| compound | space group | theory | V/N [Å^3/atom] |
|---|---|---|---|
| B4 Ge1 Se4 | I-4 | r2SCAN+rVV10 | 16 |
| B4 Os1 Re1 | Amm2 | r2SCAN meta-GGA | 9 |